First-principles data

Within HSE06, C6H15CdN9O3 (Cc) is found to have a theoretical lowest direct bandgap of 5.99 eV and a theoretical energy gap including spin-orbit interaction of 5.97 eV.

Within r²SCAN, FeGaLa (C2/m, no. 12) is found to have a ΔHf of -0.3 eV per atom.

AuCuInPd (F-43m, no. 216) was studied in r²SCAN, where its Im ε_inter at ħω = 3 eV equals 8.3 and its Im ε_inter at ħω = 5 eV equals 5.6.

Mn3Ni (P4/mmm, no. 123) was studied in r²SCAN, where its density of states at the Fermi level equals 0.69 per eV per atom.